First-principles data

With HSE06 ΔSCF on r2SCAN+rVV10 geometries, we obtain for a surface Hf atom (bonded to 5 O and F, and to F of the adsorbate; 3.3 Å below the adsorbate-free surface's top heavy atom) beside intact adsorbed MoF6 on am-HfO2 with a surface F concentration of 6.7 at./nm² (adsorbate coverage of 0.84 per nm²) (remark: its lab check passed, but had no case like this; one small patch, and a learned potential made the glass; the surface is metastable, as it has a lower form; a bond of the surface opens; less sure for a transition metal in a compound) a hafnium 4f7/2 core-electron binding energy shift (ΔCEBE) from the same level in the substrate of 0.53 eV.